r2SCAN on PBEsol geometries gives randomly distributed substitutional Ti on Al sites in tetragonal Al3Ti (I4/mmm) (D022 (TiAl3-type), site fraction 6.2 per 100, equivalent to 8% of Al sites, ferromagnetic initial spin configuration) (remark: this functional tends to overestimate metals' moments; relaxed without spin) a Fermi-level DOS per atom of 0.50 states/(eV atom). HISS gives a Ge dangling bond (backed by two Ge and one Si) with added OH near the interface of SiO2 on relaxed Si0.25Ge0.75(001) (depth in Si0.25Ge0.75 = 0.5 Å, relative to interface 2) (remark: one site in one model; the site was built around H, so may be tight; a lower structure may be missing; not checked against measurements) a ΔE of passivation with O2 and H2 molecular references at EF = E_midgap(Si0.25Ge0.75), negative = exothermic of -3.52 eV and a passivation energy E_pass (H2O in, 1/2 H2 out, negative = exothermic) at midgap Fermi level of Si0.25Ge0.75 of -0.76 eV. RPBE + defect scattering theory predicts that Cl in an interstitial position in cubic AuAl2 (Fm-3m) (after kicking one gold atom out of its site) (remark: not checked against measurements; less reliable, as a host atom has left its site; spin-orbit coupling would change it) has a specific residual resistivity (dilute limit) of 18.9 μΩ cm per at.%. r2SCAN+rVV10 gives a C atom (in a molecule with no bond to the surface; bonded to 2 H, O and C; one of 3 alike) of intact adsorbed Sb(OEt)3 on SiO2(101) (α-cristobalite, single SiOH: 4.9 nm⁻²) (adsorbate coverage of 0.61 per nm²) a r(C-H) of 1.09 Å, a r(C-O) of 1.44 Å, an internuclear distance of the carbon-carbon bond of 1.51 Å and a height above the topmost non-hydrogen atom of the adsorbate-free surface of 2.9 Å. r2SCAN on HSE06 geometries predicts that Hf on La's site next to Zr on La's site in hexagonal La2O3 (P-3m1) (charge +1, spin 1/2, about Cs symmetry, nucleus: La with 7 O at 2.39 to 2.83 Å, 5.09 Å from the atom with the most spin) (remark: this charge is never the stable one) has a spin-up minus spin-down electron count in the atom's Voronoi cell of 0.041 electrons. transition-state theory on HSE06-D3(BJ)//r2SCAN+rVV10 gives the reaction SnH3* + H* → SnH2* + H2(g) (elimination from an adsorbed fragment; the group's H leaves with the other site's H) at two bonded surface atoms (Si-SnH3 and Si-H) on Si(110) with all other surface sites terminated by H (periodic cell with a 1.25 nm² cross section) (remark: not checked against measurements) a log10 of the first-order rate constant for barrier crossing in 1/s at 400 °C of -0.9, a log10 of the first-order rate constant for barrier crossing in 1/s at 600 °C of 2.4, a log10 of the first-order rate constant for barrier crossing in 1/s at 800 °C of 4.5 and a log10 of the first-order rate constant for barrier crossing in 1/s at 1000 °C of 5.9. DFT-HSE06 predicts that Mg on Al's site next to interstitial H in wurtzite AlN (P63mc) (charge -1, spin 1/2, about Cs symmetry, nucleus: N with 4 Al at 1.87 to 1.92 Å and 1 H at 2.14 Å, 2.14 Å from the atom with the most spin) (remark: this charge is never the stable one) has an isotropic ¹⁴N hfcc of 11.1 MHz, a ¹⁴N anisotropic hyperfine constant b (A∥ = a + 2b) of 2.89 MHz, a ¹⁴N NQCC of -0.13 MHz, an asymmetry parameter of the electric-field-gradient (EFG) tensor of 0.70, a spin-up minus spin-down electron count in the atom's Voronoi cell of 0.051 electrons and a s contribution to the site's PAW-sphere spin magnetisation of 0.004 electrons. r2SCAN-D4//ωB97X-D3(BJ) gives the gas-phase dissociative ionization e⁻ + CoCp(PMe3) → Co(PMe3)⁺ + Cp + 2 e⁻ (remark: not checked against measurements) a minimum energy thermochemically required for the reaction at 0 K of 9.40 eV. DFT-r2SCAN gives a single additional Au atom in cubic HfC (Fm-3m) (in a C site, the original C pushed off it) a net Bader charge of gold of -1.04 e, a local magnetic moment on Au of 0 μB, a relaxation volume of 28.7 Å3, a shortest Au-Hf interatomic distance of 2.56 Å and a shortest Au-C interatomic distance of 2.60 Å. DD-PBE0 on HSE06 geometries predicts that a Ta substitutional on Ga in beta-Ga2O3 (charge +1, spin 1/2, on the Ga site with 6 O at a mean 2.00 Å, about Cs symmetry, nucleus: O with 3 Ga at 1.89 to 2.08 Å and 1 Ta at 2.14 Å, 2.14 Å from the atom with the most spin, mean of 2 alike) (remark: sensitive to the k-mesh) has an isotropic ¹⁷O HFCC of -3.21 MHz, a ¹⁷O anisotropic HFCC A_aniso (A∥ = A_iso + 2A_aniso) of -2.41 MHz, a ¹⁷O nuclear quadrupole coupling e²Qq/h of -2.43 MHz and a spin-up minus spin-down electron count in the atom's Voronoi cell of 0.039 electrons. r2SCAN+rVV10 gives a single Zn adatom on TiN(111) with 1 ML of F occupying the sites of the next N layer (remark: this method missed its lab check on barriers; a barrier under about 0.01 eV isn't resolved; an idealized termination) a surface migration energy by the hopping mechanism, easiest direction of 0.002 eV. binary-encounter-Bethe (BEB) theory on G0W0 levels//ωB97X-D3(BJ) predicts that gaseous BHMe (name: hydrido(methyl)boron) (remark: not checked against measurements) has an energy of the electron-impact ionisation cross-section maximum of 67 eV. harmonic transition-state theory on rev-vdW-DF2 predicts that the dissociation of adsorbed Ti(CH3)Cl3 into adsorbed Ti(CH3)Cl2 and Cl on Si/Ti-terminated C54 TiSi2(131) (a < b < c setting) (remark: this method missed its lab check on barriers; the barrier may be too low, as DFT didn't follow the whole path; it probably has a faster way to split) has a log10 of the forward rate constant in s⁻¹ at 200 °C of 11.1, a log10 of the forward rate constant in s⁻¹ at 300 °C of 11.4, a log10 of the forward rate constant in s⁻¹ at 400 °C of 11.6, a log10 of the reverse rate constant in s⁻¹ at 300 °C, per site at unit coverages of 2.1 and a log₁₀ of the surface reaction probability per collision from the gas phase at 300 °C of 0.0. DFT-r2SCAN predicts that a Zn atom (bonded to 4 O; 3.64 Å from the defect) at an O vacancy holding one H (charge -1; as H on metal; the missing O was bonded to 1 In, 1 Ga and 1 Zn; nearest metals Zn at 1.5 Å, Ga at 1.8 Å, In at 2.0 Å, Ga at 2.7 Å and Zn at 3.5 Å) in a-InGaZnO (In:Ga:Zn = 2:1:1) (remark: such values missed their lab check; a learned potential made the glass; the structure isn't a minimum in HSE06; it may ionize in a larger cell; metals trap two of the electrons, and in HSE06 such forms are almost never as stable as charge +1) has a ⁶⁷Zn NMR quadrupolar coupling parameter C_Q of 23.8 MHz and an EFG tensor asymmetry of 0.71. r2SCAN on an unrelaxed geometry taken from a crystal gives gaseous Ti(C18H15As)2Cl4 (C18H15As has SMILES c1ccc([As](c2ccccc2)c2ccccc2)cc1) (from the crystal with space group P-1, 1 formula unit per primitive cell, an ordered model of a disordered crystal) an energy difference E(S = 1) minus E(S = 0) of 223 kJ mol⁻¹. r2SCAN ΔSCF predicts that a pair made of a F substitutional on O and a Si substitutional on Zr in baddeleyite (ZrO2) (charge -1, on the O site with 4 Zr at 2.15 to 2.27 Å, atom: Si with 3 O at 1.74 to 1.79 Å, part of the defect) (remark: such values missed their lab check; the frozen core may make Si's shifts 10 to 20% too large) has a Si 2p core-level shift with respect to Si_Zr in the 0 charge state of -3.07 eV, an initial-state contribution to the Si 2p core-level shift relative to substitutional Si on the Zr site in charge state 0 of -2.67 eV and a final-state contribution to the Si 2p core-level shift relative to Si on the Zr site in charge state 0 of -0.40 eV.